First-principles data

Q: What does r2SCAN+rVV10 give for Ca₂Bi₄Sb in I4/mmm?
A: The unscreened Drude plasma frequency ħω_p is 6.42 eV, the lowest principal unscreened plasma frequency is 5.28 eV, the first (lowest) plasmon energy is 12.97 eV, the localised surface plasmon Q factor (−ε1/ε2) for 633 nm light is 2.0, the solar absorptivity of the opaque material is 23 % and the luminous transmittance of a 10 nm thick film is 39 %.

Q: What does r2SCAN meta-GGA give for Sc₂CoIn₈ in P4/mmm?
A: The unscreened Drude plasma frequency ħω_p is 4.34 eV, the lowest principal unscreened plasma frequency is 3.08 eV, the first (lowest) plasmon energy is 12.39 eV, the localised surface plasmon Q factor (−ε1/ε2) for 633 nm light is 0.24, the solar absorptivity of the opaque material is 36 % and the luminous transmittance of a 10 nm thick film is 16 %.